formula	symmetry	case	method	remark	result
polar orthorhombic (Pca21) Hf0.5Zr0.5O2 with Sr on 6.25% of the cation sites and compensating vacancies on 3.12% of the O sites	-	(111) film at +2% biaxial strain, one quasi-random Hf15Zr15Sr2O62 cell, single domain, axis 1 the long one and 3 along the polarization as counted from fluorite	r2SCAN+rVV10	-	e33 (clamped-ion) 0.52 C m⁻²; e33, ionic part -2.03 C m⁻²; elastic constant C33 without internal-strain relaxation 400 GPa
ZnO	-	B incorporated on the Zn sublattice, net charge +1 per defect, number density 1 x 10^20/cm^3, scattering by free charge carriers excluded	HSE06 (partly with r2SCAN force constants) + T-matrix and Boltzmann transport	the same calculation in r2SCAN missed its lab check on dopants that give free carriers; the defect's scattering is probably a little low	mean phonon scattering rate at 1.5 THz due solely to defect-induced IFC changes 1.5 ns⁻¹; mean phonon scattering rate at 2 THz due solely to defect-induced IFC changes 4.3 ns⁻¹; mean phonon scattering rate at 3 THz due solely to defect-induced IFC changes 41 ns⁻¹; mean phonon scattering rate at 4 THz due solely to defect-induced IFC changes 65 ns⁻¹
gas-phase reaction Mo(CO)6 → Mo(CO)5 + CO	-	-	ωB97M-V//PBE0-D3(BJ)	this method missed its lab check	enthalpy of reaction at 298 K 154.9 kJ mol⁻¹
gas-phase dissociation TaEtCl4⁺ → TaCl4⁺ + C2H5	-	-	ωB97M-V//ωB97X-D3(BJ)	not checked against measurements	fragmentation energy at 0 K 0.69 eV
insertion reaction MoO$_2$F$_2$ + SiF$_2$ → MoO$_2$(SiF$_3$)F in the gas phase	-	-	ωB97X-D3(BJ)	a species has a lower, rearranged form	product Mo-F distance for the bond that was broken 3.45 Å; Mayer bond order between the formerly bonded Mo and F atoms in the product 0.02; length of the newly formed Mo–Si bond in the product 2.56 Å; BO_Mayer(Mo–Si) of the new bond in the product 0.91; length of the newly formed Si–F bond in the product 1.58 Å; BO_Mayer(Si–F) of the new bond in the product 1.17
dissociation of adsorbed HCO into adsorbed CH and O on the Al/Co-terminated CoAl(110) surface	-	-	harmonic transition-state theory on RPBE//rev-vdW-DF2	-	log₁₀ of the forward rate constant k$_f$ (s⁻¹) at 200 °C 7.6; log₁₀ of the forward rate constant k$_f$ (s⁻¹) at 300 °C 8.5; log₁₀ of the forward rate constant k$_f$ (s⁻¹) at 400 °C 9.2; log10 of the reverse reaction rate per site in s⁻¹ at unit coverages and 300 °C 2.3
gas-phase dissociative electron attachment e⁻ + MoMe6 → MoMe5 + CH3⁻	-	-	PBE0-D3(BJ)//ωB97X-D3(BJ)	not checked against measurements	thermodynamic threshold energy at 0 K 0.91 eV
the reaction Al(Me-amd)Cl2* → Al(Me-amd)Cl* + Cl* on Al/Ni-terminated NiAl(110)	-	Me-amd: N,N'-dimethylacetamidinate	RPBE//rev-vdW-DF2	this method puts whole depositions too far uphill	ΔE$_r$ (each adsorbed species calculated separately) 0.21 eV
dissociation of surface-bound cyclo[CH(SiI)CHCHCHCH] into cyclo[CH(Si)CHCHCHCH]* and I* on NiSi$_2$(111) terminated by Si	-	-	harmonic transition-state theory on rev-vdW-DF2	this method missed its lab check on barriers	log₁₀ of the forward rate constant k$_f$ (s⁻¹) at 200 °C 10.8; log₁₀ of the forward rate constant k$_f$ (s⁻¹) at 300 °C 11.0; log₁₀ of the forward rate constant k$_f$ (s⁻¹) at 400 °C 11.2; log10 of the reverse reaction rate per site in s⁻¹ at unit coverages and 300 °C 10.9
MFM capacitor at 0 V (ferroelectric: Pca21 Hf$_{0.5}$Zr$_{0.5}$O$_2$ (111), both electrodes: Rh (111))	-	6 cation planes thick, ordered alloy, fcc Rh strained to fit the film, abrupt single-domain model, polarization counted from cubic fluorite, polarized from bottom to top, with one O vacancy in the outermost layer at the top interface, one per 45 Å², neutral cell, planes counted from the interface that the polarization points away from	r2SCAN+rVV10	not checked against measurements	mean QTAIM charge of the cations in cation plane 1 2.59 e; mean QTAIM charge of the cations in cation plane 2 2.67 e; mean QTAIM charge of the cations in cation plane 3 2.67 e; mean QTAIM charge of the cations in cation plane 4 2.67 e; mean QTAIM charge of the cations in cation plane 5 2.67 e; mean QTAIM charge of the cations in cation plane 6 2.46 e
4H-SiC	-	V$_\text{C}$-V$_\text{C}$, 4H polytype, charge +2, on the C site with 4 Si at 1.89 Å and the C site with 4 Si at 1.88 to 1.90 Å, atom: Si with 3 C at 1.84 to 1.87 Å, 2.0 Å from the defect	r2SCAN	the vacancy's electrons may be shared out unevenly	ground-state Bader charge of Si 2.28 e; change in Si Bader charge relative to the perfect crystal -0.45 e
one Mo atom on free-standing pristine monolayer 1T-ZrS2	-	-	HSE06+rVV10 on r2SCAN+rVV10 geometries	not checked against measurements	permeation barrier across the sheet, referenced to the landing site 2.67 eV
bare (0001) face of ruthenium	-	HfI4 adsorbed on a full inhibitor layer of butanal (bound by butanal → C4H7O* + ½ H2; 3.8 per nm²), less one molecule per cell,, 1.57 nm² cell	rev-vdW-DF2//r2SCAN+rVV10	not checked against measurements	adsorption energy for molecular (undissociated) adsorption, negative if favourable -2.17 eV
Si$_{0.5}$Ge$_{0.5}$(100)-(2×1), with one H on each dimer atom, after adsorbing 2.4 HF per nm²	-	1.23 nm² cell	HSE06//r2SCAN+rVV10	a rebuilt layer, which a real surface needn't reach; one random arrangement of the alloy; r2SCAN+rVV10 missed its lab check on level shifts	VBM position of the slab on the absolute vacuum scale -5.73 eV; LUMO level of the slab relative to vacuum -3.72 eV
gas-phase ion-pair formation e⁻ + SnH3(vinyl) → SnH2(vinyl)⁺ + H⁻ + e⁻	-	-	CCSD(T)//ωB97X-D3(BJ)	not checked against measurements	thermodynamic threshold energy at 0 K 9.51 eV
W at the Rh(111)/TiN(111) coincidence interface with Ti-terminated TiN	-	one solute atom per 1.00 nm², matched at 16:13 surface cells, rotated by 13.9°, TiN strained by -0.4% and -0.4%	RPBE	the same calculation in r2SCAN missed its lab check; an idealized interface, with no sites tried inside the TiN; the conductor would break within itself first	change in ideal work of separation per segregant atom, Rice-Wang thermodynamic model, segregant on the TiN fracture surface (negative if embrittling) 3.56 eV
single Ru impurity on a subsurface Ni site 3.4 Å deep in ferromagnetic Ni(100)	-	-	BEEF-vdW on rescaled rev-vdW-DF2 geometries	the same calculation in rev-vdW-DF2 missed its lab check on pure metals	substitution energy of Ru for Ni relative to solid Ru and ferromagnetic bulk Ni 0.47 eV; energy of segregation from the corresponding site 5.2 Å deep to this site (negative if favorable) 0.03 eV
a-C:H (36 at.% H, C$_{96}$H$_{54}$)	-	over 5 cells of 150 atoms	r2SCAN+rVV10	the glass is a bond-switching model	density 1.79 g/cm³
AlI$_3$/IrAl(110) with mixed Al/Ir termination	-	-	rev-vdW-DF2	this method missed its lab check	adsorption energy, with more negative values meaning stronger binding -3.26 eV; E$_{form}$ (ref. Al(s), HI(g), H$_2$(g)) -5.98 eV
ZrO2	P42/nmc	Pd on Zr's site	HSE06	-	nearest-neighbor Pd-O distance (charge state -2) 1.94 Å; displacement of Pd from the lattice site in charge state -2 1.07 Å; nearest-neighbor Pd-O distance (charge state -3) 2.08 Å; displacement of Pd from the lattice site in charge state -3 0.95 Å; nearest-neighbor Pd-O distance (charge state -4) 2.01 Å; displacement of Pd from the lattice site in charge state -4 1.14 Å
aqueous oxidation of the Ge-Si bond of GeH-Si at a corner of a ten-atom cage cut from silicon and capped with H, as on a (111) face, with Si elsewhere (a cluster model of SiGe) by H2O2	-	3 further explicit waters, etchant at 1 mol/L, multistep oxidation	ωB97M-V/C-PCM//B3LYP-D4	this method missed its lab check; the change with temperature is unreliable; ωB97M-V's barriers for Ge and SiGe are far above those from measured etch rates	decadic logarithm of the Eyring–Polanyi rate per bond in s⁻¹ at 80 °C with etchant at 1 mol dm⁻³ -9.1
amorphous InGaZnO$_4$ generated with a cooling rate of 270 K/ps	-	Ga atom (bonded to 4 O; 3.36 Å from the defect) at interstitial H (charge -1; as a hydroxyl; nearest metals Zn at 2.5 Å, In at 2.7 Å, Ga at 2.9 Å, In at 3.0 Å and In at 3.0 Å)	HSE06 on r2SCAN geometries	such values missed their lab check; a learned potential made the glass; it may ionize in a larger cell; metals trap two of the electrons, and in HSE06 such forms are almost never as stable as charge +1; the sign means little, as η is near 1	⁷¹Ga quadrupole coupling constant (C_Q) -12.2 MHz
quartz (SiO$_2$)	P3$_2$21, No. 154	As$_\text{Si}$-C$_\text{O}$, charge -1, atom: C with 1 O at 1.44 Å, 1 Si at 1.77 Å and 1 As at 1.79 Å, part of the defect	HSE06 ΔSCF on r2SCAN geometries	such values missed their lab check	C 1s BE shift referenced to the carbon-on-silicon defect with charge 0 -9.90 eV
conversion of adsorbed MoHF$_4$ and adsorbed hydrogen into adsorbed MoF$_4$ and adsorbed H$_2$ on Mo(110)	-	-	optB88-vdW//rev-vdW-DF2	the same calculation in rev-vdW-DF2 missed its lab check; only an estimate, as no saddle converged	activation barrier with respect to the separately adsorbed reactants 1.79 eV
In dangling bond (backed by two As and one O) with added F near the interface of HfO2 on In-terminated InAs(001)	-	0.2 Å into the InAs from interface 1, the upper cation-terminated (001) face of InAs against HfO2	r2SCAN	one site in one model; shallow levels aren't counted; a lower structure may be missing; the passivant also bonds to other atoms	stable charge state q for E$_F$ anywhere in the InAs band gap 0.00 e
gas-phase dissociative electron attachment e⁻ + ZrCl3(OiPr) → ZrCl3 + OiPr⁻	-	-	B2GP-PLYP-D3(BJ)//ωB97X-D3(BJ)	not checked against measurements	thermodynamic threshold energy at 0 K 3.48 eV
In-Ga-Zn oxide (amorphous, 2:1:2 metal atomic ratio)	-	In atom (bonded to 6 O at 2.08 to 2.37 Å), defect-free, quenched sample 3	LAK on r2SCAN geometries	such values missed their lab check, which had only other elements; a learned potential made the glass; the sign means little, as η is near 1	¹¹⁵In C_Q 287 MHz
the gas-phase abstraction PtCl2(CO)2 + CH3 → PtCl(CO)2 + CH3Cl	-	-	ωB97X-D3(BJ)	-	internuclear separation of the reacting Pt–Cl bond in the first reactant 2.28 Å; Mayer bond order in reactant 1 of the Pt–Cl bond involved in the reaction 0.81; Hirshfeld partial charge on the Pt atom of the first reactant 0.33 e
TiSi2	Fddd	Sn migration by the interstitial mechanism, axes a < b < c	optB86b-vdW on r2SCAN geometries	not checked against measurements	E$_m$ along [10-1] 1.61 eV; activation energy for migration in three dimensions 1.81 eV; transition-state solution energy of Sn, highest saddle, vs. elemental bulk Sn 5.15 eV; relative energy of the true interstitial configuration, referenced to the most stable configuration with the atom on a host site 2.99 eV; migration barrier for purely interstitial diffusion, without occupying a host lattice site 2.14 eV
reaction AlH(CH$_3$)$_2$(g) + SiH$_2$Cl$_2$(g) → AlH(SiHCl$_2$)(CH$_3$)(g) + CH$_4$(g)	-	-	PW6B95-D3(BJ)//ωB97X-D3(BJ)	not checked against measurements	enthalpy of the singlet transition state relative to the separated reactants at 298 K 115.2 kJ mol⁻¹
tetragonal (P42/nmc) HfO2 with Ga on 12.5% of the cation sites and Ta on 12.5% of the cation sites	-	stress-free, one quasi-random Hf24Ga4Ta4O64 cell	LDA	the same calculation in r2SCAN+rVV10 missed its lab check; the tetragonal cell is distorted, and is tetragonal only on average	relative energy with respect to the ferroelectric Pca2_1 phase 4.2 meV per formula unit
amorphous Ta$_2$O$_5$ with 4.7 OH per 100 Å² of surface	-	bis(dimethylamino)dimethylsilane adsorbed, 1.27 nm² cell	rev-vdW-DF2//r2SCAN+rVV10	not checked against measurements; one patch of a glass that a learned potential made; the slab has a lower form	adsorption energy for molecular (undissociated) adsorption, negative if favourable -1.24 eV